compound & space group & theory & remark & result & observed \\
\hline
tetragonal BaO$_2$ & - & DFT (r2SCAN) & - & density 5.65 g/cm³; energy above competing phases -208 meV/atom; cohesive energy 4.66 eV/atom & density 5.43 g/cm³ (tetragonal) \\
PbCu$_2$FeTe$_4$ & I$\bar{4}$2m, #121 & DFT (r2SCAN) & without scattering by electrons or spins; metallic, and in good metals electrons carry most of the heat; the lattice part leaves out scattering by electrons, so may be too high & lattice thermal conductivity along a at 300 K by the Boltzmann equation in r2SCAN 4.21 W/(m K); lattice thermal conductivity along b at 300 K by the Boltzmann equation in r2SCAN 4.21 W/(m K); lattice thermal conductivity along c at 300 K by the Boltzmann equation in r2SCAN 3.52 W/(m K); mean lattice thermal conductivity with one isotope of each element at 300 K by the Boltzmann equation in r2SCAN 4.02 W/(m K); lattice thermal conductivity in its best direction at 300 K by the Boltzmann equation in r2SCAN 4.21 W/(m K) & - \\
BaPdIn$_2$ & Cmcm, #63 & r²SCAN+rVV10 & - & volume 26.6 Å³ per atom & - \\
YPb2 & Cmcm & the Boltzmann equation for a metal (r²SCAN, scaled by Ziman's formula, with PBEsol's spin-orbit correction) & - & phonon-limited resistivity at 77 K by Ziman's formula in r2SCAN, with any correction for spin-orbit coupling 15.34 μΩ cm & - \\